DFT results

When SrLaCu₂O₄ [#121] is calculated with PBE, the magnetic moment is 0.00 μB/atom. When Fe₅O₈ [#2] is calculated with r2SCAN, the maximum local magnetic moment is 3.67 μB, the saturation magnetisation μ_0M_s is 0.36 T and the FM stabilisation energy against the most favourable competing order is -294 meV per magnetic atom. When CeRu₃Ge₂ [#191] is calculated with PBE, the magnetic moment is 0.00 μB/atom. When Na₃NiF₆ [#11] is calculated with r²SCAN+U, the density is 3.35 g/cm³. We ran r2SCAN on tetragonal Ni₁₂P₅ and found that its ΔH_f is -0.48 eV/atom. We ran r²SCAN+U on K2NiF4-type Sr₂FeO₄ and found that its cell volume per atom is 13.2 Å3/atom. When Cs₂Sn₂O₃ [#199] is calculated with PBE, the calculated min. direct gap is 1.50 eV. When Os₆GaB₃ [#187] is calculated with r2SCAN, the magnetic moment is 0.00 μB/atom. We ran r²SCAN+U on CrO(OH) [Pna21] and found that its density is 4.50 g/cm³ and its E_hull (compound itself excluded from the hull) is 11 meV per atom. Experiment gives CrO(OH) (bracewellite, Pnma) a density of 4.47 g/cm³ (single crystal). When Li₂Fe₂Sb₃O₁₂ [#3] is calculated with r2SCAN (remark: the magnetic order is undecided), the magnetic moment is 0.05 μB/atom. We ran r2SCAN on ScTaN2 [P63/mmc] and found that its cell volume per atom is 11.1 Å3/atom. We ran HSE06 on Mn₂OSe [#122] and found that its calculated min. direct gap is 2.57 eV. When Y₄Bi₂Te₃ [#164] is calculated with HSE06, the calculated min. direct gap is 1.30 eV. We ran r²SCAN+U on NiPdPt₂O₆ [#71] and found that its ΔH_f is -0.77 eV/atom. When RbTlAu₂Br₆ [#8] (spin polarisation off) is calculated with r²SCAN+rVV10, the calculated band-gap energy is 0.51 eV. We ran PBE on ReCo₃B₂ [#191] and found that its bulk modulus B is 300 GPa.